DFT results

With optB88-vdW, we obtain for the (10-10) surface of Ti3W3Al2 [R32] (4.1 Å film) a density of states within about 0.2 eV of the Fermi level of 0.985 states/eV per atom.
With HSE06+D3(BJ), we obtain for a sheet of monoclinic MoS2Se2Ta [P2/m] (1L) a calculated band gap of 0.0 eV.
Calculations on orthorhombic FeGeNb [Pnma] with r2SCAN yield a calculated band gap of 0.0 eV.
Calculations on Hf2CoSb [P21/m] with HSEsol yield a calculated band gap of 0.0 eV.
Calculations on tetragonal AlTa (001) [I4_1/amd] (thickness t = 10.7 Å) with HSE06 yield a calculated band gap of 0.0 eV. Experiment gives bulk AlTa (phase not stated) a band gap of 0 eV (metallic, no gap).
Calculations on orthorhombic Mo3Nb2Ta (010) [Cmmm] (thickness t = 9.2 Å) with PBEsol yield a density of states within about 0.2 eV of the Fermi level of 0.818 states/eV per atom.
With PBEsol+DMFT, we obtain for orthorhombic Ba2CaO6Pd3 [Fmmm] a largest lasting moment of a d shell in the paramagnet of 0.020 μB and a largest instantaneous moment of a d shell of 0.832 μB.
With PBEsol, we obtain for orthorhombic AlCu3Ti2W10 [Fmm2] a bulk modulus of 249 GPa.